DFT results

We ran r2SCAN+rVV10 on the etch step (*Si)3Si• + XeF2(g) → (*Si)3SiF + XeF(g) (the dangling bond taking F from XeF2) on Si(111) surface with each topmost Si atom bonded to one H atom (periodic slab with a lateral area of 1.15 nm²) (remark: other bonds change too) and found that its ZPE(separated products) − ZPE(separated reactants) is 0.00 eV.
When the ligand transfer F* + HCOOH → HCOO* + HF, which hands HCOO to a top Al atom (originally bonded to 4 F and 2 O) on AlOF in amorphous form (lateral cell area of 1.39 nm²) is calculated with r2SCAN+rVV10 (remark: one site of one small amorphous model; other bonds change too; the product has a lower form; the starting site has a lower form), the ΔE_ZPE for the reaction, from isolated reactants to isolated products is -0.09 eV.
When the etch step Br2(g) → Br (on 1 O) + Br (on 2 Zr), with the surface's O-Zr and Zr-O formed, and O-Zr and Zr-O parted (Br2 breaking its Br-Br bond) on bare m-ZrO2(001) surface (lateral cell area of 1.07 nm²) is calculated with r2SCAN+rVV10 (remark: the surface is metastable, as it has a lower form), the zero-point energy correction to the reaction energy, from separated reactants to product is 0.03 eV.
We ran r2SCAN+rVV10 on the reaction O-H* + Sn(tBu)(NMe2)3 → O-Sn(tBu)(NMe2)2* + HNMe2 (first ligand exchange) on hydroxylated α-Al2O3 (0001) with a bridging OH density of 15.3 nm⁻² (periodic cell with a 1.37 nm² cross section) (remark: other bonds change too) and found that its ZPE(separated products) − ZPE(separated reactants) is -0.02 eV.